Simulation summary

r²SCAN gives the point defect P_i in ZB indium phosphide (charge -1, C2 symmetry, local vibrational mode: the 4th highest of 4 found about its light atoms, in a phonon gap) (remark: may depend on the cell's size and k-points) an angle of the motion from a ⟨110⟩ direction (for the defect's P) of 14 degrees.